r2SCAN+rVV10 gives Zn substituting for Ag (Zn_Ag) in orthorhombic Cs4Au3Ag [Pmm2, orthorhombic] (site fraction 1/4) (remark: doubtful: it includes the strain energy of another functional's geometry) a substitution energy of -0.11 eV.
SOGGA predicts that Li substituting for Ge (site 2 of 4) in Sn3Ge4S3Se4 [Cm] (1 in 12) (remark: doubtful: it includes the strain energy of another functional's geometry) has a substitution energy of -1.53 eV.
HSE predicts that I substituting for Se (I_Se) in orthorhombic Sc4As3Se [Cmmm, orthorhombic] (site fraction 1/4) has a substitution energy of 2.47 eV.
GGA-PBEsol gives Zn substituting for Ag (Zn_Ag) (site 1 of 2) in trigonal Ba2Ag [P31m, trigonal] (site fraction 1/9) a substitution energy of 0.21 eV.
MACE-MPA-0 (machine-learned potential) predicts that N substituting for O (N_O) (4-fold site) in rhombohedral KSbP2O8 [R-3, rhombohedral] (site fraction 1/32) has a substitution energy of 5.32 eV.
MS1 predicts that P substituting for As (P_As) (3-fold site) in triclinic arsenic tritelluride [P-1, triclinic] (site fraction 1/20) (remark: doubtful: it includes the strain energy of another functional's geometry) has a substitution energy of 0.47 eV.
LDA predicts that Ga substituting for Pb (Ga_Pb) in pyrite-type lead dioxide [Pa-3, cubic] (site fraction 1/8) (remark: doubtful: the pseudopotential, basis or grid may have caused an error) has a substitution energy of -0.36 eV.
PET-OMat-S (machine-learned potential) gives Mn substituting for Mg (Mn_Mg) (8-fold site) in tetragonal Mg4Sc5Au [P4/mmm, tetragonal] (site fraction 1/16) a substitution energy of 0.10 eV.
GGA-PBEsol predicts that Ga substituting for Hg (site 1 of 3) in CrHg5O6 [C2/c] (1 in 10) has a substitution energy of -2.92 eV.
r2SCAN+D3(BJ) gives Bi substituting for Te (site 1 of 3) in Ga8Te3Se4S [P1] (1 in 6) (remark: doubtful: it includes the strain energy of another functional's geometry) a substitution energy of 1.54 eV.
HSE predicts that In substituting for Ge (In_Ge) in tetragonal Hf2PdGe2 [P4/mbm, tetragonal] (site fraction 1/12) has a substitution energy of 1.54 eV.
SCAN+rVV10 gives Mg substituting for In (Mg_In) in cubic Zr6AgIn [Pm-3, cubic] (site fraction 1/4) (remark: doubtful: it includes the strain energy of another functional's geometry) a substitution energy of 1.79 eV.
HSE predicts that Cr substituting for vanadium (Cr_V) (next to 3 S and 3 Se) in triclinic V2Pt2S3Se5 [P1, triclinic] (site fraction 1/4) (remark: doubtful: it includes the strain energy of another functional's geometry) has a substitution energy of 1.12 eV.
r²SCAN gives Sr substituting for K (Sr_K) (6-fold site) in rhombohedral K4PtP2 [R-3m, rhombohedral] (site fraction 1/16) a substitution energy of -1.32 eV.
SevenNet-0 (machine-learned potential) predicts that Hf substituting for Mn (Hf_Mn) in rhombohedral MnGa4 [R-3m, rhombohedral] (site fraction 1/6) has a substitution energy of 1.41 eV.
GGA-PBEsol predicts that Pd substituting for Si (Pd_Si) in beta-silicon nitride [P6_3/m, hexagonal] (site fraction 1/18) has a substitution energy of 8.52 eV.